r2SCAN meta-GGA gives BCMn2Sc in Cmcm a unscreened plasma energy of free electrons of 2.52 eV, a least unscreened plasma energy over polarisations of 1.29 eV, a lowest plasmon of 11.21 eV, a sunlight absorbed by an opaque piece of 44 %, a daylight through a 10 nm film of 21 % and a width of hyperbolic range of 0.00 eV.

r2SCAN meta-GGA predicts that Ag4SbTe in P4/mmm has a mean Bader basin volume (Ag) of 21.6 Å³, a mean Bader basin volume (Sb) of 26.0 Å³ and a mean Bader basin volume (Te) of 30.7 Å³.